First-principles data

Task: estimate the r2SCAN result for Zr<sub>2</sub>CoZn in Amm2, #38.
Answer: field gradient Vzz (Co) 3.86 ×10²¹ V/m², field gradient's asymmetry (Co) 0.51, quadrupole coupling size (Co) 39.2 MHz, highest NQR line (Co) 8.18 MHz, field gradient Vzz (Zn) 5.16 ×10²¹ V/m² and field gradient's asymmetry (Zn) 0.23